First-principles data

crystal & symmetry & case & theory & remark & result & lab value \\
\hline
Se₂Zr & P3̄m1 & - & PBE+D3(BJ) & - & minimum optical phonon frequency ω_min at the Γ point (imaginary modes negative) 111.8 cm^-1 & - \\
F₂Pb & Fm3̄m & +2.4% biaxial strain in the (001) plane, other dimensions held & PBE & - & average nearest-neighbor distance 2.637 Å; shortest center-to-vertex distance in the Pb coordination polyhedron 2.637 Å; d_max from Pb to its first coordination shell 2.637 Å & - \\
MoReSe₄ & - & ultrathin sheet, +3% biaxial strain in its plane & r²SCAN & - & D(E) averaged from about 0.2 eV below to about 0.2 eV above EF 0.545 states/eV per atom & - \\
MnO & R3̄m & - & PBEsol & - & a-axis length 3.146 Å; c-axis length 7.284 Å; crystallographic density Dx 5.662 g cm⁻³; average nearest-neighbor distance 2.184 Å; shortest center-to-vertex distance in the O coordination polyhedron 2.184 Å; d_max from O to its first coordination shell 2.184 Å & a = 4.45 Å (NaCl type, rhombohedrally distorted); MnO (Fm-3m): density = 5.39 g/cm³ (single crystal, 298 K) \\
Ga2AlAs3 & Imm2 & +0.8% uniaxial strain along [010] & PBEsol & - & calculated band gap 0.6 eV & - \\
Al₂NiTi & I4/mmm & - & MACE-MPA-0 (machine-learned potential) & - & minimum optical phonon frequency ω_min at the Γ point (imaginary modes negative) 151.1 cm^-1 & - \\
ordered Sc₀.₆In₀.₄N & R3̄m & -0.75% biaxial strain in the (0001) plane & PBE & without LO-TO splitting & highest Γ-point phonon frequency 614 cm^-1 & - \\
GeNiPt₃Si₃ & Pm & -1.2% biaxial strain in the (010) plane & PBE & - & D(E) averaged from about 0.2 eV below to about 0.2 eV above EF 0.294 states/eV per atom; strain-induced change in total energy 2.998 meV/atom; mean in-plane stress (negative in compression) -2.763 GPa & - \\
Al₂C₄TaTi₅ & P3m1 & +2.4% biaxial strain in the (0001) plane & r²SCAN & - & perpendicular strain ε⊥ along the (0001) normal -1.209 % & - \\
AlCNbTi & P3̄m1 & +2.4% uniaxial strain along [1-100], other dimensions held & PBEsol & doubtful: the k-mesh, or the interpolation on it, may be too coarse & D(E) averaged from about 0.2 eV below to about 0.2 eV above EF 0.314 states/eV per atom & - \\
ordered Cd₀.₂₅Zn₀.₇₅O & Cm & -2% biaxial strain in the (100) plane & PBEsol & - & strain-induced change in total energy 5.803 meV/atom; mean in-plane stress (negative in compression) -3.487 GPa & - \\
CdPb₃Se₂Te₂ & R3m & +0.75% shear strain between [11-20] and [1-100] & PBEsol & - & average nearest-neighbor distance 3.016 Å; shortest center-to-vertex distance in the Se coordination polyhedron 2.882 Å; d_max from Se to its first coordination shell 3.067 Å & - \\
Fe₉Ni₂Pt & P4/mmm & - & WC & - & net spin moment 2.1 μ_B/atom & - \\
O₃PbRb₂ & Cmcm & on the lattice of Cs2PbO3 & HSE06@PBE & - & calculated minimum direct band gap 2.557 eV & - \\
S₂Ta & - & ultrathin sheet & PBEsol & - & a-axis length 3.298 Å; average nearest-neighbor distance 2.462 Å; z_max − z_min of the atomic positions 3.120 Å; shortest center-to-vertex distance in the S coordination polyhedron 2.462 Å; d_max from S to its first coordination shell 2.462 Å & - \\
ScAlO3 & R32 & on the lattice of InAlO3 & PW91 & - & directional harmonic mean hole mass ⟨1/mh*⟩⁻¹ 1.148 m0 & - \\